{"compound": "Zr3CTe3", "space_group": "P21/m", "method": "r²SCAN", "D(EF) [per eV per atom]": 0.27}
{"compound": "NbBaRbS4", "space_group": "P21/m", "method": "r²SCAN+rVV10 shifted to the HSE06 gap", "energy at which direct absorption first reaches 1 per micrometre [eV]": 3.44, "calculated excess of the optical onset over the energy gap [eV]": 0.27, "energy at which direct absorption first reaches 10 per micrometre [eV]": 3.58, "direct absorption coefficient at 589 nm [per μm]": 0.00, "maximum theoretical PV efficiency for a 0.5-micrometer-thick absorber (direct absorption only) [%]": 1.5}
{"compound": "PtCo2Nb2", "space_group": "P4/mbm", "method": "r²SCAN", "enthalpy of formation [eV per atom]": -0.31}
{"compound": "C2H18MgN2O12S2", "space_group": "P-1", "method": "r²SCAN+rVV10", "principal component of the electric field gradient at the nitrogen site [×10²¹ V/m²]": 2.63, "electric field gradient asymmetry η at the nitrogen nucleus": 0.28, "size of the N NMR quadrupolar coupling CQ [MHz]": 1.30, "position of the highest-frequency peak in the nitrogen NQR spectrum [MHz]": 1.06, "principal component of the electric field gradient at the magnesium site [×10²¹ V/m²]": 0.39, "electric field gradient asymmetry η at the magnesium nucleus": 0.99}